DFT results

InBiO$_4$ [C2/c] / r²SCAN / mean distance d$_{avg}$ of the 8 nearest atoms from the In site 2.367 Å